Computed values

Q: What does DFT-r2SCAN give for a Si dangling bond (backed by two Si and one O) with added SH near the interface of La-doped HfO2/SiO2 on Si(001) (0.4 Å into the Si from interface 4, the lower (001) face of Si against SiO2) (remark: one site in one model; its depth differs with its charge; this method missed its lab check)?
A: The S–H separation at charge state 0 is 1.345 angstrom, the harmonic S-H stretch wavenumber, charge state 0 is 2666 cm⁻¹, the anharmonic sulfur-hydrogen stretching wavenumber, charge 0 is 2571 cm⁻¹, the harmonic ν̃(S–D) for defect charge 0 is 1914 cm⁻¹ and the anharmonic fundamental S–²H stretch wavenumber, charge state 0 is 1865 cm⁻¹.